Ag replacing Ga (Ag<sub>Ga</sub>) in wurtzite GaN (charge 0, spin 1, about Cs symmetry, nucleus: Ag with 4 N at 2.13 to 2.18 Å, part of the defect, 2.18 Å from the atom with the most spin) was studied in HSE06 (remark: transition-metal guests' couplings missed their lab check; the orbital term is left out, and may be large), where its axial ¹⁰⁷Ag hyperfine coupling b (A∥ = a + 2b) equals -6.23 MHz. Ag on Si's site in β-Si3N4 in P63/m (charge +1, spin 2, about Cs symmetry, nucleus: Ag with 4 N at 2.02 to 2.05 Å, part of the defect, 2.03 Å from the atom with the most spin) was studied in DD-PBE0 on HSE06 geometries (remark: transition-metal guests' couplings missed their lab check; the ground state is unsure; the orbital term is left out, and may be large), where its axial ¹⁰⁷Ag hyperfine coupling b (A∥ = a + 2b) equals -1.72 MHz. Ag on Zn's site next to a vacancy of O in wurtzite ZnO in P63mc (charge 0, spin 1/2, about Cs symmetry, nucleus: Ag with 3 O at 2.33 to 2.34 Å, part of the defect and with the most spin) was studied in PBEsol on HSE06 geometries (remark: transition-metal guests' couplings missed their lab check; this charge is never the stable one), where its axial ¹⁰⁷Ag hyperfine coupling b (A∥ = a + 2b) equals -8.91 MHz.